First-principles data

| compound | symmetry | system | functional | remark | result |
|---|---|---|---|---|---|
| isolated Cu adatom at the B-type step (triangular microfacet) on Au(111) | - | - | r²SCAN+rVV10 | this method missed its lab check on barriers | diffusion barrier for hops on the terrace above the step 0.105 eV; hopping activation energy along the base of the step 0.255 eV; descent saddle-point energy for the hop mechanism, relative to the upper-edge adsorption site 0.429 eV; Ehrlich–Schwoebel barrier for hopping (step-descent saddle energy minus terrace saddle energy) 0.260 eV; Eex for descent of the step (from the upper edge) 0.187 eV; ES barrier for descent by exchange, E_saddle(step) − E_saddle(terrace) 0.018 eV |
| orthorhombic YCoGe2 | Cmcm | c < a < b setting | DFT-r2SCAN | - | unit cell dimension a 4.134 Å; b 16.433 Å; lattice constant c 4.124 Å |
| amorphous InGaZnO4 | - | O vacancy (charge +1; the missing O was bonded to 1 In and 2 Ga; nearest metals Ga at 2.2 Å, In at 2.3 Å, Ga at 2.9 Å, In at 2.9 Å and Zn at 3.6 Å) | DFT-HSE06 | not checked against measurements; a learned potential made the glass | energy of charge state q minus the mean energy of states q−1 and q+1 (q is never stable when positive) 0.72 eV |
| gas-phase dissociative electron attachment e⁻ + WO2(OMe)2 → WO2(OMe)⁻ + OCH3 | - | - | ωB97M-V//ωB97X-D3(BJ) | not checked against measurements | thermochemical onset at 0 K 2.44 eV |
| wurtzite-structure AlN containing 8.33 at.% magnesium and 8.33 at.% zirconium relative to total cations | - | (0001) film, equibiaxial strain -1%, one SQS realization, cell contents Al40Mg4Zr4N48 | r²SCAN+rVV10 | - | mean Z* of Al normal to the c axis 2.56 e; average Born effective charge of Al along the c axis 2.71 e; mean Z* of Mg normal to the c axis 1.83 e; average Born effective charge of Mg along the c axis 2.06 e; mean Z* of Zr normal to the c axis 3.83 e; average Born effective charge of Zr along the c axis 4.16 e |
| gas-phase bond fission of SiCl2BrI yielding SiClBrI + Cl | - | - | ωB97M-V//ωB97X-D3(BJ) | not checked against measurements | bond dissociation energy at 0 K 4.55 eV |
| Mg-substituted wurtzite ZnO (16.7% cation-site substitution) | - | (0001) film, equibiaxial strain +3%, one SQS realization, cell contents Zn40Mg8O48 | DFT-PBEsol | not checked against measurements | stiffened longitudinal acoustic velocity along c 5.87 km s⁻¹ |
| beta-trisilicon tetranitride | - | boron in an interstitial position, charge state +1 | r²SCAN + T-matrix | not checked against measurements; the defect's scattering is probably a little low; a weak resonance can come from the cell's size; this method makes the pure crystal's conductivity far too high | resonant frequency of phonon–defect scattering 5.2 THz |
| 3-layer MoSe2 with AbA BcB CbC stacking | - | site order: bottom to top, uppercase = anion | r²SCAN+rVV10 | not checked against measurements | mean on-site electrostatic potential of layer 2 with respect to that of layer 1 (layers labeled from the bottom) -40.3 mV; net electron transfer from layer 1 to the overlying layer 2 1.42 ×10¹² cm⁻²; mean on-site electrostatic potential of layer 3 with respect to that of layer 2 (layers labeled from the bottom) -8.5 mV; net electron transfer from layer 2 to the overlying layer 3 0.08 ×10¹² cm⁻² |
| an extra Al atom in porous organosilicate glass (SiCOH) with two methyl groups to three Si | - | charge +1, mean over cells | DFT-r2SCAN | the glass is a bond-switching model | q_Bader(Al) at the starting point of migration 2.42 e; net magnetic moment (spin) before the hop 0 Bohr magnetons; closest-atom distance from Al at the starting site for migration 1.57 Å; E_strain(IS) of the amorphous host, migration 6.10 eV |
| one Cs atom on free-standing monolayer h-BN with a 21.8° tilt boundary of pentagons and heptagons, with B-B bonds | - | where it lands from above | r²SCAN+rVV10 | this method missed its lab check | out-of-plane position relative to the sheet centre plane 2.96 Å |
| conversion of [TiO(C3H2O4)(H2O)3] to [Ti(C3H3O4)2(OH)2(H2O)] in water with uptake of C3H4O4 and release of H2O | - | ligand, in any protonation state: malonate | r²SCAN-D4/SMD//B3LYP-D4 with no outer waters | not checked against measurements, and ωB97M-V/SMD's mean absolute error on binding constants is 8.1 log units | log K value for the reaction at 25 °C 3.2 |
| gas-phase reaction BCl2(hfac) → BCl2 + hfac | - | hfac: hexafluoroacetylacetonato | PBE0-D3(BJ) | not checked against measurements | bond strength as the dissociation enthalpy at T = 298 K 526.3 kJ/mol; ΔS_rxn at 298 K and 1 bar 220 J/(mol K) |
| reaction 3 Al(CH3CH(CH2)CH3)3(g) + TaCp(CO)4(g) → Al3Ta(s) + CpH(g) + 4 CH3CH(CH3)CH3(g) + 5 CH3C(CH2)CH3(g) + 4 CO(g) | - | - | CCSD(T) with measured sublimation enthalpies and rev-vdW-DF2's formation energy of the solid | - | ΔH_rxn(298 K) 1.83 eV |
| HBr adsorbed on bare β-Mo2N(001) | - | coverage 0.69 per nm², intact | rev-vdW-DF2 | the surface is metastable, as it has a lower form; at best metastable, as a reacted form is lower in r2SCAN+rVV10 | shortest bond from adsorbate Br to surface Mo 2.75 Å |
| Si(110), with one H on each top Si atom | - | etch step (*Si)(*SiH)2SiH + CF2(g) → (*SiH)2SiH-CF2-*Si (CF2 inserting into the Si-Si back bond), 1.25 nm² cell | transition-state theory on r²SCAN+rVV10 | this method missed its lab check on barriers | log10 of the elementary-step rate per free surface site in s⁻¹ from the gas at p = 1 Torr and T = 25 °C -20.3; log10 of the elementary-step rate per free surface site in s⁻¹ from the gas at p = 1 Torr and T = 250 °C -11.1; log10 of the elementary-step rate per free surface site in s⁻¹ from the gas at p = 1 Torr and T = 600 °C -6.0; log10 of the rate constant in s⁻¹ for passage from the adsorbed state through the TS at 25 °C -12.6; log10 of the rate constant in s⁻¹ for passage from the adsorbed state through the TS at 250 °C -2.8 |